Simulation summary

## gas-phase reaction Ir(allyl)(cod) → Ir(allyl) + cod, cod: 1,5-cyclooctadiene
PBE0-D3(BJ) results
closest Ir···C distance to the leaving ligand in the undissociated reactant: 2.123 Å
largest Ir-C separation between the centre and the leaving ligand in the reactant: 2.140 Å
total Wiberg-Mayer bond order to the leaving ligand: 2.07
net charge on the dissociating ligand in the undissociated reactant from Bader analysis: -0.20 e
electronic dissociation energy to unrelaxed fragments: 554 kJ mol⁻¹

## gas-phase reaction IrCp(cod) → Ir(cod) + Cp, cod: 1,5-cyclooctadiene
PBE0-D3(BJ) results
closest Ir···C distance to the leaving ligand in the undissociated reactant: 2.193 Å
largest Ir-C separation between the centre and the leaving ligand in the reactant: 2.273 Å
total Wiberg-Mayer bond order to the leaving ligand: 1.24
net charge on the dissociating ligand in the undissociated reactant from Bader analysis: -0.25 e
electronic dissociation energy to unrelaxed fragments: 528 kJ mol⁻¹

## gas-phase reaction IrCp(chd) → IrCp + chd, chd: 1,3-cyclohexadiene
PBE0-D3(BJ) results
closest Ir···C distance to the leaving ligand in the undissociated reactant: 2.103 Å
largest Ir-C separation between the centre and the leaving ligand in the reactant: 2.120 Å
total Wiberg-Mayer bond order to the leaving ligand: 1.99
net charge on the dissociating ligand in the undissociated reactant from Bader analysis: -0.29 e
electronic dissociation energy to unrelaxed fragments: 704 kJ mol⁻¹